Calculated properties

Within r2SCAN+rVV10, the sodium yttrium telluride NaYTe$_2$ (#166) is found to have a formation enthalpy of -1.58 eV/atom.